Simulation summary

We ran r²SCAN on r²SCAN+rVV10 geometries on a C atom (in C5H7O2; bonded to H and 2 C) of reacted acetylacetone (enol) (split into C5H7O2 (on La) and H (on O)) on clean h-La$_2$O$_3$(0001) surface (coverage 0.83 per nm²) (remark: other products may be lower; a little less sure, as it converged slowly) and found that its Bader charge of C (with the core hole, counting its charge) is -1.24 e and its adsorbate's gain of Bader electrons with the core hole (which overstates the charge transfer) is 0.15. When SiHCl$_3$ on TaSi$_2$(10$\bar{1}$2) with Si termination and an Ta precoverage of 17.7 per nm² (1.53 nm² cell) is calculated with rev-vdW-DF2 (remark: an adsorbed state may be short-lived; it may split as it lands; the layer has a lower arrangement that the search missed), the net Bader charge on the adsorbate is -0.23 e, the work function change on adsorption is -0.55 eV and the highest harmonic wavenumber of the adsorbate is 2185 cm-1. We ran r²SCAN+rVV10 on a gain peak (mostly the bend of OH bonded to Ga) in the infrared difference spectrum (after less before, reacting groups only, field normal to the surface, 20 cm-1 line width) of the step O-SnMe3* + H2O → O-SnMe2(OH)* + CH4 (earlier: SnMe4 binds at O-H and loses Me as CH4) on amorphous InGaZnO$_4$ with a surface OH density of 6.9 nm⁻² (1.2 nm² cell) (remark: such values missed their lab check in r2SCAN+rVV10; one small patch, and a learned potential made the glass; the product may have lower forms) and found that its harmonic wavenumber is 1019 cm-1. When N on O's site next to Sc on Zr's site in monoclinic ZrO2 (space group P21/c) (charge +1, spin 1/2, on the O site with 3 Zr at a mean 2.09 Å, about C1 symmetry, nucleus: N with 1 O at 1.38 Å, 1 Sc at 2.13 Å and 1 Zr at 2.25 Å, part of the defect and with the most spin) is calculated with r²SCAN on HSE06 geometries, the quadrupole coupling eQVzz/h of ¹⁴N is -7.18 MHz and the net spin on the atom (in its Voronoi cell) is 0.772 electrons. We ran binary-encounter-Bethe (BEB) theory on G0W0 levels//ωB97X-D3(BJ) on gaseous SiFClI2 (name: chlorofluorodiiodosilane) (remark: not checked against measurements) and found that its electron-impact ionization rate coefficient (Maxwellian electrons, kT = 2 eV) is 5.6e-16 m³/s, its electron-impact ionization rate coefficient (Maxwellian electrons, kT = 3 eV) is 4.6e-15 m³/s, its electron-impact ionization rate coefficient (Maxwellian electrons, kT = 5 eV) is 2.8e-14 m³/s and its electron-impact ionization rate coefficient (Maxwellian electrons, kT = 10 eV) is 1.4e-13 m³/s. When an In atom (bonded to 5 O; to 6 O without the defect; 2.25 Å from the defect) at an O vacancy (charge +2; the missing O was bonded to 4 In and 1 Zn; nearest metals In at 2.3 Å, In at 2.3 Å, Zn at 2.4 Å, In at 2.4 Å and In at 2.5 Å) in amorphous indium-zinc oxide (2:1 In:Zn) is calculated with LAK on r²SCAN geometries (remark: such values missed their lab check, which had only other elements; a learned potential made the glass), the quadrupole coupling C_Q of ¹¹⁵In is -226 MHz. We ran collision-limit rate theory on ωB97M-V//ωB97X-D3(BJ) on the vapor-phase ligand metathesis of In(C$_2$H$_5$)$_2$Cl with Zn(C$_2$H$_5$)$_2$ giving In(C$_2$H$_5$)$_3$ and Zn(C$_2$H$_5$)Cl (remark: not checked against measurements; no saddle was found, and the real rate may be far lower) and found that its log10 of an upper bound on the reaction probability per collision (100 °C, high-pressure limit) is -1.5, its log10 of an upper bound on the reaction probability per collision (200 °C, high-pressure limit) is -1.4, its log10 of an upper bound on the reaction probability per collision (300 °C, high-pressure limit) is -1.3 and its log10 of an upper bound on the reaction probability per collision (400 °C, high-pressure limit) is -1.3. We ran r²SCAN+rVV10//rev-vdW-DF2 on solid Ga(hfac)(Me)2 (molecular crystal, space group I41/a, 8 formula units per primitive cell, hypothetical packing copied from the In analogue, an ordered model of a disordered crystal) (remark: the same calculation in rev-vdW-DF2 missed its lab check on differences between like compounds; melting and decomposition are ignored) and found that its log10 of the vapor pressure in Pa (-75 °C) is -3.7, its log10 of the vapor pressure in Pa (-25 °C) is 0.4, its log10 of the vapor pressure in Pa (25 °C) is 3.1 and its sublimation temperature at a vapor pressure of 1 Torr is 278 K.